1. Ir(111), with a quarter layer of O in fcc hollows (2×2), surface Ir atom (bonded to 9 Ir, and to Cl of the adsorbate; 1.2 Å below the adsorbate-free surface's top heavy atom; one of 2 alike) beside intact adsorbed SnCl4, coverage 0.98 per nm²: PBEsol ΔSCF on r2SCAN+rVV10 geometries (remark: its lab check passed, but had no case like this; at best metastable, as a reacted form is lower) EB(Ir 4f7/2) (EF = 0, calibrated to one experimental line) 60.50 eV, Ir 4f7/2 CLS relative to the substrate component -0.31 eV